DFT results

formula & space group & system & method & remark & d$_{NN}$(Be–O) at q = 0 [Å] & Be dopant offset from the lattice site at q = 0 [Å] & d$_{NN}$(Be–O) at q = -2 [Å] & Be dopant offset from the lattice site at q = -2 [Å] \\
\hline
HfZrO4 & P21 & Be on Hf's site, an ordered alloy & DFT-HSE06 & this charge state isn't settled & 1.63 & 0.82 & 1.55 & 1.05 \\